## AlNb6Sb [Pm-3]
DFT-PBEsol results
bulk modulus: 176 GPa

## Al28Si6P21 [P-4m2]
DFT-r2SCAN results
bulk modulus: 89 GPa

## Ti2LuLiO6 [R3]
DFT-r2SCAN results
bulk modulus: 112 GPa

## (OF2)(CF4) [Cm]
r2SCAN+rVV10 results
bulk modulus: 9 GPa

## Ta3Re [P4/mmm]
DFT-r2SCAN results
bulk modulus: 243 GPa

## Zn4GeSiS4 [R3m]
DFT-r2SCAN results
bulk modulus: 77 GPa

## BaS8 [C2]
DFT-r2SCAN results
bulk modulus: 15 GPa

## Bi3SbTe6 [P21/m]
r2SCAN+rVV10 results
bulk modulus: 26 GPa

## LiGaO2 (lithium gallium oxide) [Cm]
DFT-r2SCAN results
bulk modulus: 99 GPa

## Ti4Be2MgN6 [R3m]
DFT-r2SCAN results
bulk modulus: 251 GPa

## Au4Cd3Zn [Pmma]
DFT-r2SCAN results
bulk modulus: 111 GPa

## Heusler SnNi2Li
DFT-r2SCAN results
bulk modulus: 123 GPa

## KBaNb2O6 [Fm-3m]
DFT-r2SCAN results
bulk modulus: 192 GPa

## PdNiCs4SbP3 [Amm2]
DFT-r2SCAN results
bulk modulus: 19 GPa

## half-Heusler CoTaSb
DFT-r2SCAN results
bulk modulus: 180 GPa

## RuFe2Te3Se3 [Pmn21]
r2SCAN+rVV10 results
bulk modulus: 117 GPa